Within r²SCAN, substitutional rubidium on the cesium site in Cs2Li2HfSe4 (space group C222) (1 in 8) is found to have a unit cell dimension a of 6.357 angstrom, a unit-cell parameter b of 14.25 angstrom, a lattice parameter c of 6.341 angstrom, a mean distance between the dopant and its 16 nearest neighbours of 4.040 angstrom and a relative change in volume per atom of -0.726 %.

Substitutional bismuth on the antimony site (site 2 of 4) in Al8As3Sb5 (space group Pm) (1 in 20) was studied in HSE06, where its unit cell dimension a equals 5.978 angstrom, its unit-cell parameter b equals 8.472 angstrom, its lattice parameter c equals 8.482 angstrom, its mean distance between the dopant and its 4 nearest neighbours equals 2.711 angstrom and its relative change in volume per atom equals 0.267 %.

Within r²SCAN, substitutional tungsten on the titanium site (site 3 of 3) in Ti5Pd (space group Cmmm) (10% W) is found to have a unit cell dimension a of 4.403 angstrom, a unit-cell parameter b of 13.33 angstrom, a lattice parameter c of 3.326 angstrom, a mean distance between the dopant and its 14 nearest neighbours of 2.948 angstrom and a relative change in volume per atom of -1.177 %.

Pd substituting for Pt in ScPtGe (space group Pnma) (1 in 8) was studied in r²SCAN, where its unit cell dimension a equals 6.626 angstrom, its unit-cell parameter b equals 4.222 angstrom, its lattice parameter c equals 7.441 angstrom, its mean distance between the dopant and its 10 nearest neighbours equals 2.823 angstrom and its relative change in volume per atom equals -0.066 %.

Within PBEsol, substitutional niobium on the vanadium site in VPd4Cu3 (space group Pmma) (1 in 4) (remark: doubtful) is found to have a unit cell dimension a of 8.668 angstrom, a unit-cell parameter b of 5.482 angstrom, a lattice parameter c of 4.483 angstrom, a mean distance between the dopant and its 12 nearest neighbours of 2.687 angstrom and a relative change in volume per atom of 1.210 %.

Substitutional gallium on the magnesium site in MgZn4S4Se (space group Imm2) (1 in 5) was studied in r²SCAN, where its unit cell dimension a equals 3.886 angstrom, its unit-cell parameter b equals 3.889 angstrom, its lattice parameter c equals 27.61 angstrom, its mean distance between the dopant and its 4 nearest neighbours equals 2.484 angstrom and its relative change in volume per atom equals 0.386 %.

Within r²SCAN+D3(BJ), substitutional tin on the silicon site in SiS2 (silicon(IV) sulfide) (space group P21/c) (1 in 12) is found to have a unit cell dimension a of 6.213 angstrom, a unit-cell parameter b of 7.877 angstrom, a lattice parameter c of 5.888 angstrom, a mean distance between the dopant and its 4 nearest neighbours of 2.398 angstrom and a relative change in volume per atom of 2.245 %.

Within r²SCAN, BaLa4 (space group I4/mmm) is found to have a unit cell dimension a of 3.818 angstrom, a lattice parameter c of 28.08 angstrom, a mass per unit volume of 5.623 g/cm^3, a mean nearest-neighbour (NN) spacing of 3.664 angstrom and a shortest interatomic distance d_min of 3.625 angstrom.